First-principles data

Calculations on the (101̄0) surface plane of Al₂Zr₆P (P6̄2m) (19.5 Å film) with r²SCAN yield a mean nearest-neighbour distance of 2.786 Å, a film thickness (nucleus to nucleus) of 17.79 Å and a min. internuclear distance of 2.652 Å. Calculations on a neutral Ag interstitial in Ag5InF8 (C2/m) (28-atom cell, from the pure elements) with HSE06 (remark: doubtful: it includes the strain energy of another functional's geometry) yield an E_f of 1.13 eV. With PBEsol, we obtain for Ca₂H₃Br (P3̄m1) an E_f of -1.04 eV per atom. With LDA, we obtain for the (100) surface of InAl2NP2 (I-4m2) (9.4 Å film) an IP of 4.99 eV. With r2SCAN+rVV10, we obtain for CaCu3Si3GeO12 (R-3) an E_f of -2.16 eV per atom. With PET-OMat-S (machine-learned potential), we obtain for Cd₂OSe (Cmc2₁) an atomic volume of 21.3 Å3/atom. Calculations on a Zn(Ga) center (site 4 of 4) in digallium trisulfide (Cm) (1 in 12) with PBEsol (remark: doubtful) yield a total magnetization of the cell of 0.305 Bohr magnetons and a largest local magnetic moment (spin contribution) of 0.048 Bohr magnetons. Experimentally, undoped Zn2TiO4 (cubic inverse spinel, Fd-3m) has an optical gap of 3.56 eV (direct Tauc plot, phase assigned within multiphase powder, diffuse reflectance Tauc plot). With r²SCAN, we obtain for B substituting for Zn (4-fold site) in Zn2TiO4 (P4322) (1 in 8) a calculated max. energy gap near EF of 2.231 eV and a calculated HOMO-LUMO energy gap ΔEHL of 0.000 eV. With r²SCAN, we obtain for a F(O) center in RuSrBa₂O₆ (R3̄) (1 in 18) (remark: not the ground state) an electronic density of states near the Fermi level (within about 0.4 eV) of 0.479 states/eV per atom, a near-EF spin polarization of 43.91 %, a total magnetization of the cell of 4.702 Bohr magnetons and a largest local magnetic moment (spin contribution) of 1.646 Bohr magnetons. Calculations on the (100) surface plane of NiThSi (I4₁md) (8.1 Å film) with r2SCAN+rVV10 yield a surface energy γ of 1.98 J m⁻². With SevenNet-l3i5+D3(BJ) (machine-learned potential), we obtain for Zr₄SO₃H₄Br₄ (R3m) an E_f of -1.57 eV per atom. With LAK, we obtain for a freestanding sheet of CrClBr₂ (C2/m) (1 layer) a CBM depth below vacuum of 4.77 eV. Calculations on the (010) surface plane of TaVO₄ (P2₁/c) (7.0 Å film) with r²SCAN yield a surface energy γ of 1.36 J m⁻². With r2SCAN+rVV10, we obtain for a sheet of ZrSnTe2S2 (remark: doubtful: it includes the strain energy of another functional's geometry) an alloy formation energy referenced to the corresponding ZrSnTe₄ and ZrSnS₄ sheets of 53.09 meV atom⁻¹. With r²SCAN, we obtain for a Se(Te) center (3-fold site) in SnSb₂Te₄ (R3̄m) (1 in 16) a calculated max. energy gap near EF of 0.425 eV and a calculated HOMO-LUMO energy gap ΔEHL of 0.425 eV. Calculations on the (001) surface plane of Cr₂ScTe₄ (C2/m) (12.2 Å film) with PBEsol+DMFT yield a largest persistent d-electron local moment in the paramagnet of 4.242 Bohr magnetons and a highest instantaneous on-site magnetic moment of the d electrons of 4.339 Bohr magnetons. With GAM, we obtain for a Cᵢ⁰ center in La₄CaSe₅ (I4/m) (30-atom cell) an electronic density of states near the Fermi level (within about 0.4 eV) of 1.030 states/eV per atom. Calculations on ordered SnS₁.₅Se₀.₅ (Cm) with LDA (remark: doubtful: it includes the strain energy of another functional's geometry) yield an E_f of -0.47 eV per atom. Calculations on a S(Se) center in 1T-vanadium(IV) selenide (P3̄m1) (1 in 18) with MACE-MPA-0 (machine-learned potential) (remark: doubtful: it includes the strain energy of another functional's geometry) yield a substitution energy E_sub of -0.14 eV. With MACE-MPA-0 (machine-learned potential), we obtain for Se substituting for C in V2AlC MAX phase (P63/mmc) (1 in 8) a substitution energy E_sub of 3.57 eV. With PET-MAD-S 1.6 (machine-learned potential), we obtain for the (101) surface plane of RuY₂F₂ (I4/mmm) (13.5 Å film) a surface energy γ of 1.11 J m⁻². With r²SCAN, we obtain for a Cu(Nb) center in Ir₃Nb (Pm3̄m) (1 in 8) a substitution energy E_sub of 3.34 eV. With HLE17, we obtain for the (112̄0) surface plane of NdCsS₂ (R3̄m) (4.2 Å film) a largest local magnetic moment (spin contribution) of 2.990 Bohr magnetons. With LDA, we obtain for an I(Se) center in ordered Cd₀.₂₅Hg₀.₇₅Se (I4̄2m) (1 in 16) (remark: doubtful: it includes the strain energy of another functional's geometry) a substitution energy E_sub of -0.07 eV.